diamond cubic Si (Fd-3m), Al on Si's site next to interstitial Cr, charge +1, spin 2, about Cs symmetry, nucleus: Al with 4 Si at 2.36 to 2.55 Å and 1 Cr at 2.48 Å, part of the defect, 2.48 Å from the atom with the most spin
functional: HSE06
remark: the isotropic part lacks core polarization
isotropic component of the aluminum-27 hyperfine interaction: -11.1 MHz
²⁷Al anisotropic hyperfine constant b (A∥ = a + 2b): -2.89 MHz

CoAl (Pm-3m), free-standing [110] nanowire (d = 0.85 nm), 20 atoms per unit cell, composition Al10Co10, T = 300 K, transport along the wire axis
functional: RPBE on rescaled PBEsol geometries
remark: not checked against measurements
ballistic conductance at -0.2 eV relative to the Fermi level: 3.95 G₀
ballistic conductance at -0.1 eV relative to the Fermi level: 4.89 G₀
ballistic conductance at +0.1 eV relative to the Fermi level: 4.58 G₀
ballistic conductance at +0.2 eV relative to the Fermi level: 4.58 G₀